According to transition-state theory on rev-vdW-DF2//r2SCAN+rVV10 (no better than guessing on published processes), the initial uptake of MoOCl4 with no inhibitor on bare Mo(110) versus amorphous Si2N2O with 1.7 NH2, 3.4 OH and 3.4 NH per nm² (precursor at 10 Pa) (remark: this method missed its lab check on sticking probabilities; first steps on ideal surfaces, not a film's selectivity; one patch of a glass that a learned potential made; the slab has a lower form; this approach missed its lab check on selectivity; uptake on Mo(110) may be too high) has a log10 of the Mo(110)/Si2N2O uptake rate ratio at 250 °C of 0.3, a log10 of the Mo(110)/Si2N2O uptake rate ratio at 400 °C of 1.2 and a log10 of the Mo(110)/Si2N2O uptake rate ratio at 550 °C of 1.9.